Calculated properties

## one Mn atom on a free-standing graphene membrane from which one C atom has been removed
r²SCAN+rVV10 results
remark: not checked against measurements; leaving the opening costs more
cross-layer diffusion barrier starting at the landing site: 2.81 eV

## Y single atom on freestanding 1H-MoS₂ (monolayer) with a 21.8° tilt grain boundary of 5-7 dislocation cores and S-S bonds
RPBE on r²SCAN+rVV10 geometries results
remark: not checked against measurements; assumes that the spin changes freely; leaving the opening costs more
cross-layer diffusion barrier starting at the landing site: 1.19 eV